Calculations on the ligand transfer F* + SiF2Cl2 → Cl* + SiF3Cl, which hands Cl to a top La atom (originally bonded to 9 F) on (0001) LaF3 surface (A = 1.33 nm² per surface cell) with r2SCAN+rVV10 (remark: this method missed its lab check on barriers; a higher saddle may lie on the way; other bonds change too; the saddle covers only a later part of the step) yield a transition-state energy relative to the separated reactants of -0.44 eV.

With CCSD(T)//ωB97X-D3(BJ), we obtain for the gas-phase dissociative ionization e⁻ + ZrCpBr2 → ZrBr2 + Cp⁺ + 2 e⁻ (remark: not checked against measurements) a 0 K thermochemical threshold energy of 13.33 eV.

With RPBE on r2SCAN geometries, we obtain for interstitial vanadium diffusion in NbC (niobium carbide) (Fm-3m) (remark: not checked against measurements; the ideal crystal is unstable in this method) a 3D migration barrier of 1.01 eV and a solution energy at the highest saddle point, relative to bulk V of 7.19 eV.

With rev-vdW-DF2, we obtain for solid Fe(C14H15)(C5Me5) (C14H15 has SMILES Cc1c2c(c(C)[c-]3cccc13)CCC2) (molecular crystal, space group P-1, 2 formula units per primitive cell) (remark: this method missed its lab check on differences between like compounds; probably too high, as the crystal has no thermal expansion or disorder) a subl. entropy (298 K, 1 bar) of 240 J/(mol K).

Calculations on B on Si's site next to P on Si's site in Si2N2O (Cmc21) (charge +1, spin 1/2, about C1 symmetry, nucleus: Si with 1 O at 1.61 Å and 3 N at 1.70 to 1.82 Å, 1.82 Å from the atom with the most spin) with DD-PBE0 on HSE06 geometries (remark: not fully relaxed) yield a Voronoi atomic spin population ρ of -0.004 electrons.

Calculations on the reaction O-Ta(NMe2)4* → O-Ta(NMe2)2(NMeCH2)* + HNMe2 (hydrogen transfer between ligands; following O-H* + Ta(NMe2)5 → O-Ta(NMe2)4* + HNMe2; the grafted Ta is bonded to one O of the surface) on (101)-oriented alpha-cristobalite SiO2 with a silanol number of 4.9 OH/nm2 (all single silanols) (lateral cell size 1.63 nm²) with r2SCAN+rVV10 yield a d_Ta–C (newly formed bond, final state) of 2.17 angstrom.

With optB88-vdW//rev-vdW-DF2, we obtain for HCOOH(ads) on Ru(0001) at a preadsorbed dmpd coverage of 1.3 nm⁻² (1.59 nm² cell, dmpd: 2,4-dimethylpentadienyl) (remark: the same calculation in rev-vdW-DF2 missed its lab check on clean surfaces; the clean surface's cell may differ in width) an adsorption energy difference from the bare surface (positive if weaker) of -0.05 eV.

With r2SCAN ΔSCF on r2SCAN+rVV10 geometries, we obtain for a C atom (bonded to 3 H and Pt; one of 2 alike) of intact adsorbed Pt(MeCp)Me3 on pristine RuAl(110) (surface concentration Γ = 1.00 nm⁻²) (remark: not checked against measurements; partly dissociated, with a bond stretched by over 18%; at best metastable, as a reacted form is lower) a C 1s XPS chemical shift vs. C bonded to 3 H and Pt in gas-phase (MeCp)PtMe3 (adsorbate-free surface work function added) of -1.30 eV, an initial-state part of the C 1s shift (relative to C bonded to 3 H and Pt in gaseous Pt(MeCp)Me3, after adding the adsorbate-free surface's work function) of 0.76 eV and a final-state (screening) part of the C 1s shift (relative to C bonded to 3 H and Pt in gaseous Pt(MeCp)Me3, after adding the adsorbate-free surface's work function) of -2.06 eV.

With optB88-vdW on rev-vdW-DF2 geometries, we obtain for an ordered monolayer of the carboxylic acid C13H26O2 (R-COOH → RCOO* + H*, R = dodecyl, H* on a surface anion) on bare rutile SnO2(110) (coverage 2.33 molecules nm⁻², 1 per surface cell) (remark: this kind of calculation missed its lab check; sensitive to the slab's thickness; such changes were mostly too negative) a work function shift ΔΦ on coating (vacuum-level step, excluding band bending) of -1.95 eV.

With r2SCAN + defect scattering theory, we obtain for a vacancy–carbon defect pair (v_Al–C_i) in Mo3Al8 (C2/m) (Al vacancy at the 4i site, nearest neighbor Al at 2.68 Å, β = 101°) (remark: not checked against measurements; only the initial slope, as a whole at.% may add far less; may not be converged with the cell's size) a direction-averaged residual resistivity per atomic percent in the dilute limit of 7150 μΩ cm per at.%, a specific residual resistivity along the a axis (dilute limit) of 5430 μΩ cm per at.%, a b-axis residual resistivity per atomic percent in the dilute limit of 9890 μΩ cm per at.% and a c-axis residual resistivity per atomic percent in the dilute limit of 6230 μΩ cm per at.%.

With RPBE on r2SCAN geometries, we obtain for Si interstitial in a-TaC (inserted into the largest voids, then relaxed, average over sites) (remark: the same calculation in r2SCAN missed its lab check; a learned potential made the glass; the glass settled further at some sites; an estimate, as the glass settled further at some sites; single hops understate the barrier to diffusion) a solution energy at the transition state of the lowest-barrier hop (bulk Si reference) of 1.69 eV.

With HSE06 on r2SCAN geometries, we obtain for an In atom (bonded to 5 O; 3.56 Å from the defect) at an O vacancy holding one H (charge +1; as H on metal; the missing O was bonded to 3 In and 1 Ga; nearest metals Ga at 1.9 Å, In at 2.3 Å, In at 2.5 Å, In at 2.8 Å and In at 3.5 Å) in a-InGaZnO (In:Ga:Zn = 10:1:1) (remark: such values missed their lab check, which had only other elements; a learned potential made the glass) a ¹¹⁵In quadrupolar coupling constant C_Q of -178 MHz.

With ωB97M-V/SMD//B3LYP-D4, we obtain for the second transition state in the aqueous cleavage of the Si-N bond of Si(OH)-NH at a corner of the cage Si4(NH)6, whose other corners bear H (a cluster model of silicon nitride) by H3PO4 (3 further explicit waters, etchant at 1 mol/L, associative path; at this point: H transfer) a Wiberg bond order between the central Si and the leaving N of 0.77, an IAO atomic charge at the Si centre of 1.76 e and an IAO partial charge of the leaving nitrogen atom of -1.19 e.

Calculations on substitutional I on the Si site 4.6 Å below the Si/Ti-terminated C54-TiSi2(131) surface (lattice parameters a < b < c) with BEEF-vdW on rescaled rev-vdW-DF2 geometries (remark: the same calculation in rev-vdW-DF2 missed its lab check on pure metals) yield a substitution energy of I for Si (I referenced to gas-phase HI minus ½ H2, Si to solid Si) of 2.54 eV.

Calculations on the reaction Ir(C2H4)2(Cp)* → Ir(C2H4)2* + (Cp)* on Ir(111) precovered with 7.4 O per nm² (1.61 nm² cell) with RPBE//rev-vdW-DF2 (remark: the barrier may be far too high, as the path may not begin at the reactant's lowest pose; DFT didn't follow the whole path; the reactant is unbound in this method, so this means little) yield an E_TS − E_IS, with the adsorbed reactant as initial state of 1.63 eV.

With PBEsol on HSE06 geometries, we obtain for a silicon–fluorine defect pair (Si_La–F_O) in hexagonal lanthanum oxide (P-3m1) (charge +1, spin 1/2, on the O site with 6 La at a mean 2.73 Å, about C1 symmetry, nucleus: F with 5 La at 2.55 to 2.89 Å, part of the defect, 2.73 Å from the atom with the most spin) (remark: this charge is never the stable one; the cell is far too small for this state) a Voronoi atomic spin population ρ of 0.002 electrons.

With PBEsol (partly with r2SCAN force constants) + T-matrix and Boltzmann transport, we obtain for interstitial Cu in α-Al2O3 (R-3c) (charge +2, 1 unpaired electron, no free-carrier scattering, 1e20 defects/cm³) (remark: the same calculation in r2SCAN missed its lab check on dopants that give free carriers; the defect's scattering is probably a little low; leaves out scattering by the defect's spin or reorientation; sensitive to a small gap between the defect's levels) an average phonon-defect scattering rate at 2 THz due to force-constant changes only of 4.2 ns⁻¹, an average phonon-defect scattering rate at 3 THz due to force-constant changes only of 28 ns⁻¹, an average phonon-defect scattering rate at 4 THz due to force-constant changes only of 100 ns⁻¹, an average phonon-defect scattering rate at 6 THz due to force-constant changes only of 190 ns⁻¹, an average phonon-defect scattering rate at 8 THz due to force-constant changes only of 190 ns⁻¹ and an average phonon-defect scattering rate at 12 THz due to force-constant changes only of 200 ns⁻¹.

Calculations on Al(CH3)3Cl adsorbed on Rh(100) with rev-vdW-DF2 (remark: this method missed its lab check) yield a formation energy ΔE_f with respect to solid aluminum and gaseous CH4, HCl and H2 of -0.42 eV.

Calculations on SiH3/Mo(321) with 1.8 acac nm⁻² preadsorbed (1.67 nm² cell, acac: acetylacetonate) with optB88-vdW//rev-vdW-DF2 (remark: the same calculation in rev-vdW-DF2 missed its lab check on clean surfaces; the layer has a lower arrangement that the search missed) yield an E_form using SiH4 gas and H2 gas as references of -2.40 eV.

Calculations on an isolated slab with 8 metal-atom layers built from bulk ferroelectric Pca21 ZrO2 in the (101) orientation (polar c axis, F⁻ adsorption on the positive face and H⁺ adsorption on the negative face, 1 of each per 37 Å² surface cell) with one-shot HSE06 on r2SCAN+rVV10 orbitals and geometries (remark: not checked against measurements; the bare film is only metastable) yield a reaction energy ΔE per +/− charge pair deposited on the surfaces of the adsorbate-free slab, with HF as reactant (negative if downhill) of -3.413 eV.

Calculations on the band of the twist of SiH2 bonded to two O (one mode per cell) at the reacting site after the step O-SiH2(NHtBu)* + H2O → O-SiH2(OH)* + tBuNH2 (earlier: SiH2(NHtBu)2 binds at O-H and loses NHtBu as tBuNH2) on OH-terminated amorphous InGaZnO4 (6.9 OH nm⁻²) (A_cell = 1.2 nm²) with PBEsol (remark: not checked against measurements; one small patch, and a learned potential made the glass; the product may have lower forms; rough, from few k-points) yield a per-cell infrared absorption intensity summed over x and y in the surface plane of 34 km/mol.

With r2SCAN+rVV10, we obtain for Pt(MeCp)Me3 adsorbed on bare Si(100), with buckled dimers (p(2×2)) (adsorbed without dissociation, 0.85/nm²) (remark: partly dissociated, with a bond stretched by over 18%; at best metastable, as a reacted form is lower in r2SCAN+rVV10) a net atoms-in-molecules (Bader) charge on the adsorbate of -1.30 e.

With r2SCAN, we obtain for an In atom (bonded to 5 O; to 6 O without the defect; 2.39 Å from the defect) at an O vacancy (charge 0; the missing O was bonded to 4 In; nearest metals In at 1.4 Å, In at 2.0 Å, In at 2.4 Å, In at 2.5 Å and Zn at 3.3 Å) in amorphous In-Zn oxide (In:Zn = 1:1) (remark: such values missed their lab check, which had only other elements; a learned potential made the glass) a ¹¹⁵In quadrupolar coupling constant C_Q of -237 MHz and an EFG tensor asymmetry of 0.49.

With r2SCAN+rVV10, we obtain for the ligand transfer Cl* + CF3COOH → CF3COO* + HCl, which hands CF3COO to a top Hf atom (originally bonded to 4 O and 3 Cl) on chlorinated monoclinic HfO2(-111) surface at a Cl coverage of 9.2 nm⁻² (A = 1.31 nm² per surface cell) (remark: includes the strain of a crowded layer) an interatomic O-Hf distance in the activated complex (bond made by the reaction) of 2.10 angstrom, an interatomic H-Cl distance in the activated complex (bond made by the reaction) of 1.45 angstrom, an interatomic H-O distance in the activated complex (bond cleaved by the reaction) of 1.30 angstrom, a Cl–Hf distance at the saddle point, shorter of two bonds broken by the reaction of 3.67 angstrom, a Cl-Hf distance at the transition state, a bond that the reaction breaks, longer of two of 4.13 angstrom and a lower bound on the imaginary frequency of the transition state of 83 cm^-1.

With LAK ΔSCF on r2SCAN geometries, we obtain for a Zn atom (neighbours O at 1.89, 1.95, 1.99 and 2.06 Å; nearest metal Ga at 2.82 Å) in amorphous Ga-Zn-O with Ga:Zn = 1:1 (defect-free, melt-quenched sample 8) (remark: not checked against measurements; a learned potential made the glass) a Zn 2p core-level shift (CLS) from the mean Zn binding energy in the pristine film of 0.04 eV.

With PBEsol on r2SCAN geometries, we obtain for vacancy-mediated nickel diffusion in AlOs (Pm-3m) (Os sublattice, paired with V_Os, rich limits at the elemental references or the onset of spontaneous vacancy formation, other compounds not considered) (remark: the same calculation in r2SCAN missed its lab check; an upper bound; diffusion in real samples may be far faster) an activation energy of diffusion with equilibrium vacancies, Os-rich of 4.36 eV and an activation energy of diffusion with equilibrium vacancies, Al-rich of 3.66 eV.

Calculations on zinc on the yttrium site in cubic yttrium oxide (6-fold O-coordinated Y site, mean distance 2.28 Å, total magnetic moment 1 μB for q = 0 and 0 μB for q = -1) with HISS (remark: the same atoms are lower as another defect; such values missed their lab check) yield a free-to-bound emission linewidth at 0 K (electron capture in charge state 0) of 0.56 eV.

Calculations on a Ga atom (with a share of the trapped electrons; neighbours O at 1.87, 1.90 and 1.98 Å; nearest metal In at 2.66 Å; 1.6 Å from the defect) at an O vacancy (charge 0; the missing O was bonded to 1 In and 2 Ga; nearest metals Ga at 1.6 Å, In at 1.9 Å, Ga at 2.4 Å, Zn at 2.8 Å and In at 3.6 Å) in a-InGaZnO (In:Ga:Zn = 1:2:1) with r2SCAN (remark: not checked against measurements; a learned potential made the glass; with the core hole its sign may differ) yield an initial-state chemical shift of the Ga 1s binding energy from its mean in the defect-free film of 0.18 eV and an initial-state contribution to the Ga 1s binding energy shift, referenced to the same atom with no defect present of -0.04 eV.

Calculations on the second transition state in the aqueous cleavage of the Si-O bond of Si(SiH3)3-OH (a cluster model of silicon) by water (3 further explicit waters, in pure water, associative path; at this point: Si-O breaks and 2 H transfers) with ωB97M-V/SMD//B3LYP-D4 yield a Wiberg bond order between the central Si and the leaving O of 0.45, an IAO atomic charge at the Si centre of 0.76 e and an IAO partial charge of the leaving oxygen atom of -0.88 e.

Calculations on the gas-phase oxidative addition Mo(EtCp)2 + CH4 → MoH(EtCp)2(CH3) with PW6B95-D3(BJ)//ωB97X-D3(BJ) (remark: the same calculation in ωB97M-V missed its lab check on activation energies) yield a ΔH‡ (298 K, triplet path, vs. separated reactants) of 167.1 kJ/mol.

Calculations on an In atom (bonded to 4 O; to 5 O without the defect; 2.41 Å from the defect) at an O vacancy (charge +2; the missing O was bonded to 2 In and 2 Zn; nearest metals Zn at 2.3 Å, In at 2.4 Å, In at 2.4 Å, Zn at 2.7 Å and In at 3.8 Å) in amorphous In-Zn-O with In:Zn = 5:1 with r2SCAN (remark: not checked against measurements; a learned potential made the glass; without the cell's charged background, about 0.2 eV higher per unit of positive charge; with the core hole its sign may differ) yield an initial-state chemical shift of the In 1s binding energy from its mean in the defect-free film of 0.39 eV and an initial-state contribution to the In 1s binding energy shift, referenced to the same atom with no defect present of 0.48 eV.

With r2SCAN, we obtain for interstitial H in amorphous In-W oxide (In:W = 5:1) (charge -1, with H bonded to In at 1.74 Å, and 2.52 Å from the nearest O) (remark: a learned potential made the glass; this method's wavenumbers just missed their lab check) a wavenumber of the stiffest harmonic H mode of 1647 cm^-1 and a Bader atomic charge of H of -0.35 e.